Calculated properties

Within HSE06, MgZnMnF6 (P-31c) is found to have a computed band gap of 5.28 eV.
GeBr2 (Cmce) was studied in r²SCAN+rVV10 shifted to the HSE06 gap, where its refractive index at 589 nm (along a) equals 2.63, its refractive index at 589 nm (along b) equals 2.59 and its refractive index at 589 nm (along c) equals 2.50.
Within r²SCAN, Y3Pt4Ge2 (C2/m) is found to have a mean Bader basin volume (Y) of 14.6 Å³, a mean Bader basin volume (Pt) of 25.1 Å³ and a mean Bader basin volume (Ge) of 17.0 Å³.
Co3NiP2 (Pmc2_1) was studied in r²SCAN, where its states at the Fermi level per eV per atom of its element (Co 3d) equals 0.47, its states at the Fermi level per eV per atom of its element (Ni 3d) equals 0.36 and its states at the Fermi level per eV per atom of its element (P 3p) equals 0.089.
Within r²SCAN+rVV10, CsRbCa2P2 (P4mm) is found to have a hole mass (in the ab plane) of 2.5 m_e and a hole mass (along c) of 0.53 m_e.
Sc4W2Ge3C3 (C2/c) was studied in r²SCAN, where its nearest neighbours (W–C) equals 2.07 Å, its nearest neighbours (Sc–C) equals 2.27 Å and its nearest neighbours (Ge–Ge) equals 2.67 Å.
Within r²SCAN+rVV10 shifted to the HSE06 gap, Cs2ZrSe3 (Cmcm) is found to have a refractive index at 589 nm (along a) of 2.27, a refractive index at 589 nm (along b) of 2.34 and a refractive index at 589 nm (along c) of 3.08.
Within r²SCAN, SrCaTiO4 (I4mm) is found to have an electrons per atom (filled shells, Ti 3d) of 2.0, a band centre from the valence band top (filled shells, Ti 3d) of -3.23 eV, an electrons per atom (filled shells, O 2p) of 5.1 and a band centre from the valence band top (filled shells, O 2p) of -1.90 eV.
Within r²SCAN, Sr2Au3Sn (Pmm2) is found to have a width of hyperbolic range of 0.00 eV and a mean interband ε2 from 800 to 2500 nm of 23.
Within r²SCAN+rVV10, CsGeBr2F (Cm) is found to have an electron density of states mass of 0.98 m_e, an effective density of conduction states at 300 K of 2.4e+19 per cm³, a distance to the next conduction band of 0.04 eV, a hole mass of 0.31 m_e, a hole density of states mass of 0.44 m_e and an effective density of valence states at 300 K of 7.3e+18 per cm³.
Within r²SCAN+rVV10 shifted to the HSE06 gap, ordered In0.5Ga0.5Se0.5S0.5 (P3m1) is found to have a computed onset above band gap of 0.10 eV, an onset of direct absorption at 10 per μm of 2.93 eV, a direct absorption at 589 nm of 2.6 per μm and an efficiency of an ideal solar cell 0.5 μm thick by direct absorption of 27.5 %.
Within r²SCAN, La2NiPdSi4 (Amm2) is found to have a mean interband ε2 from 800 to 2500 nm of 23.
Within r²SCAN, LaSc (P4/mmm) is found to have an absorption of a small sphere in water (400 to 700 nm) of 16 μm²/μm³ and an absorption of a small sphere in water (700 to 1350 nm) of 4.9 μm²/μm³.
NdClF2 (Cmcm) was studied in r²SCAN, where its electron density of states mass equals 1.0 m_e, its effective density of conduction states at 300 K equals 2.5e+19 per cm³, its distance to the next conduction band equals 0.41 eV, its hole mass equals 2.6 m_e, its hole density of states mass equals 8.9 m_e and its effective density of valence states at 300 K equals 6.7e+20 per cm³.
Within r²SCAN, CaPtGeO6 (P-31c) is found to have a sizes of spin moments (with spin-orbit coupling, Pt) of 0.44 μB and a sizes of spin moments (with spin-orbit coupling, O) of 0.18 μB.
Within r²SCAN, AlB2-type TaB2 (P6/mmm) is found to have a permittivity at 633 nm (ε1) of -15 and a permittivity at 633 nm (ε2) of 17.